Simulation summary

amorphous InGaZnO4 of low density (5.24 g/cm³), O atom (bonded to 2 Ga and 1 Zn; 3.43 Å from the defect) at an O vacancy (charge +2; the missing O was bonded to 2 Ga and 1 Zn; nearest metals Ga at 2.3 Å, Ga at 2.8 Å, Zn at 3.4 Å and In at 4.0 Å) | r²SCAN (remark: such values missed their lab check; a learned potential made the glass) | oxygen-17 quadrupolar coupling C_Q: 3.84 MHz | η_Q: 0.75